Simulation summary

| compound | space group | method | remark | ΔH<sub>f</sub> [eV/atom] |
|---|---|---|---|---|
| TaZrPt<sub>2</sub>Te<sub>8</sub> | P2/m | AM05 | doubtful: it relaxed to a cell whose proportions differ from the given one's by over 8% | -0.3 |